Simulation summary

LDA gives Bi4 Ge1 Te7 in No. 164 a volume of 31.8 Å³ per atom.